## monoclinic hafnium dioxide (space group No. 14), Ta on the Hf site (Ta(Hf)), in its lowest form at each charge
r2SCAN meta-GGA results
remark: not checked against measurements
(+/0) CTL above the VBM: 3.86 eV
pressure dependence of the (+1/0) level above E_V, d(E_T − E_V)/dP: 18 meV/GPa
pressure coefficient of the depth of the (+1/0) charge transition level below the conduction band edge: -13 meV/GPa

## h-BN (monolayer, free-standing), defect: Cd_B
dielectric-dependent range-separated hybrid r2SCAN results
remark: the electrons may not be bound; such values missed their lab check
(-/2-) CTL above the VBM: 7.72 eV
vacuum-aligned ε(-1/-2): -0.12 eV